Calculations on WTiSe3Te (P3m1) (-1.5% biaxial strain in the (0001) plane) with r2SCAN-L yield a computed band gap of 0.00 eV.